{"formula": "interstitial O near the interface of SiO2 on GaN(1-100)", "case": "0.5 Å into the amorphous SiO2 from interface 1, bonded to 2 Si at charge 0, bonded to 2 Si at charge -2", "xc": "HISS", "remark": "one site in one model; a metastable level in HSE06; the defect moves or rebonds away from this site; the same calculation in HSE06 missed its lab check", "(0/-1) charge transition level above the VBM of GaN [eV]": 3.81}
{"formula": "V_N carrying 2 extra H atoms near the Al2O3/GaN(0001) heterointerface", "case": "1.5 Å deep in GaN, interface 1, Ga-face (0001) GaN/Al2O3", "xc": "DFT (r2SCAN)", "remark": "one site in one model; a metastable level in HSE06; the same calculation in HSE06 missed its lab check", "(+2/+1) charge transition level above the VBM of GaN [eV]": 0.43, "(0/-1) charge transition level above the VBM of GaN [eV]": 2.03}
{"formula": "near-interface N vacancy complexed with 2 F atoms for Si3N4 on the polar faces of GaN", "case": "interface 2 between GaN (N face, (000-1)) and amorphous Si3N4, 1.4 Å into the Si3N4", "xc": "DFT (r2SCAN)", "remark": "one site in one model; the same calculation in HSE06 missed its lab check", "(+1/-1) charge transition level above the VBM of GaN [eV]": 1.68}
{"formula": "oxygen vacancy near the HfO2/GaN(0001) interface", "case": "3.5 Å into amorphous HfO2 from interface 2 (N face, (000-1), of GaN), site bonded to 4 Hf", "xc": "hybrid DFT (HSE06)", "remark": "one site in one model; one charge is only metastable; includes a wider rearrangement of the stack; a nearby site is lower; a lower state of another sort isn't counted; not converged with the cell's size; a lower structure may be missing; this method missed its lab check", "(+2/+1) charge transition level above the VBM of GaN [eV]": 4.80, "distance below the GaN CBM of the Fermi level at which charge states +2 and +1 have equal formation energy [eV]": -1.59, "Fermi level above the amorphous HfO2 VBM at which charge states +2 and +1 have equal formation energy [eV]": 5.66, "energy from the +2/+1 transition level up to the amorphous HfO2 CBM [eV]": -0.10}
{"formula": "V_Ga near the interface of Al2SiO5 with the (0001) face of GaN", "case": "3.5 Å deep in GaN, interface 1, Ga-face (0001) GaN/Al2SiO5", "xc": "HISS", "remark": "one site in one model; the defect moves or rebonds away from this site; includes a wider rearrangement of the stack; the same calculation in HSE06 missed its lab check", "(+3/+2) charge transition level above the VBM of GaN [eV]": 1.78, "(+2/-1) charge transition level above the VBM of GaN [eV]": 2.32, "(+2/-2) charge transition level above the VBM of GaN [eV]": 2.33}